Computed values

TM predicts that IrPt4Ni7 (P-3m1) has a density of states within about 0.4 eV of the Fermi energy of 1.229 states/eV per atom, a spin polarization near the Fermi level of -47.60 % and a maximum local spin moment of 0.826 μB.

PET-OMat-S (machine-learned potential) predicts that I substituting for Te (4-fold site) in Hf3PTe3 (P21/m) (1 in 12) has a substitution energy E_sub of 0.3 eV.

r²SCAN predicts that the ThTlTe₂Br (001) surface (P2₁/m) (9.1-Å-thick slab) has an average nearest-neighbor distance ⟨d_NN⟩ of 3.046 Å, a slab thickness d between the centres of the outermost atoms of 7.304 Å and a shortest interatomic distance d_min of 2.808 Å.

HSE06@PBE gives the rhombohedral KO₃I (11-20) surface (6.2-Å-thick slab) a computed minimum direct band gap of 4.776 eV. As measured, bulk KO3I (P1) has an optical gap of 4.02 eV (single crystal, 298 K, optical absorption edge).